DFT results

Bi2WO6 (space group Pca21); r2SCAN; density 9.28 g/cm³; energy above competing phases -44 meV/atom; cohesive energy 5.13 eV/atom; vs measured: density = 9.5 g/cm³
Ge₂VO₆ (space group C2/c); r2SCAN+U; density 4.28 g/cm³; energy above competing phases 97 meV/atom
Cr₂Rh₂N (space group P4/mmm); r2SCAN; density 8.82 g/cm³; energy above competing phases 253 meV/atom; cohesive energy 4.71 eV/atom; states at Fermi level 1.02 per eV per atom
pyrochlore yttrium iridate; r2SCAN; density 8.52 g/cm³; energy above competing phases -26 meV/atom; cohesive energy 6.14 eV/atom; states at Fermi level 0.24 per eV per atom
Y₃Si₄ (space group Cmcm); r2SCAN+rVV10; density 4.40 g/cm³; energy above competing phases 43 meV/atom; cohesive energy 5.40 eV/atom; states at Fermi level 0.29 per eV per atom
CuHg₂BS₄ (space group I4̄); r2SCAN; density 6.52 g/cm³; energy above competing phases 34 meV/atom; cohesive energy 3.16 eV/atom
LiBaYTe3 (space group Cmcm); r2SCAN; density 5.22 g/cm³; energy above competing phases -15 meV/atom; cohesive energy 4.17 eV/atom
Ti3InN (space group Pm-3m); r2SCAN; density 6.13 g/cm³; energy above competing phases 28 meV/atom; cohesive energy 5.22 eV/atom; states at Fermi level 0.42 per eV per atom; vs measured: density = 6.15 g/cm³ (cubic, X-ray density)
ScTiO (space group P-3m1); r2SCAN; density 4.42 g/cm³; energy above competing phases 132 meV/atom; cohesive energy 5.86 eV/atom; states at Fermi level 0.28 per eV per atom
LaSc₄Ag₅ (space group P4/mmm); r2SCAN; density 6.71 g/cm³; energy above competing phases 10 meV/atom; cohesive energy 3.69 eV/atom; states at Fermi level 0.71 per eV per atom
Sr₃Ge₂N₂ (space group P2₁/m); r2SCAN; density 4.63 g/cm³; energy above competing phases -11 meV/atom; cohesive energy 4.06 eV/atom; states at Fermi level 0.15 per eV per atom
SmPtGe2 (space group Immm); r2SCAN; density 10.30 g/cm³; energy above competing phases -25 meV/atom; states at Fermi level 0.28 per eV per atom
CuAs3 (space group I-42d); r2SCAN; density 5.54 g/cm³; cohesive energy 3.08 eV/atom; states at Fermi level 0.068 per eV per atom
spinel magnesium thioaluminate; r2SCAN; density 2.61 g/cm³; energy above competing phases 18 meV/atom; cohesive energy 4.34 eV/atom
1T-rhodium ditelluride (space group P3̄m1); r2SCAN+D4; density 8.24 g/cm³; energy above competing phases 39 meV/atom; states at Fermi level 0.53 per eV per atom; vs measured: density = 8.26 g/cm³ (X-ray density)
Na₂UTeO₇ (space group Imma); r2SCAN; density 5.68 g/cm³; energy above competing phases 24 meV/atom; cohesive energy 4.93 eV/atom